| compound | symmetry | functional | remark | mixing energy relative to WMo3Se8 and WHf3Se8 in the Pmm2 structure [meV atom⁻¹] |
|---|---|---|---|---|
| WHf2MoSe8 | Pmm2, No. 25 | DFT-LDA | doubtful: it includes the strain energy of another functional's geometry | 49.51 |